Simulation summary

We ran DFT-r2SCAN on Al2MoTi3 [No. 123] and found that its enthalpy of formation is -0.38 eV/atom. When Sn2SeTe [Pmm2] is calculated with DFT-r2SCAN, the density is 6.002 g/cc, the mean distance to the closest neighbouring atom is 2.940 angstrom, the cell parameter a is 4.347 angstrom, the unit cell dimension b is 6.226 angstrom, the cell length c is 4.539 angstrom and the mean bond length between the Sn site and its 6 nearest neighbours is 3.143 angstrom.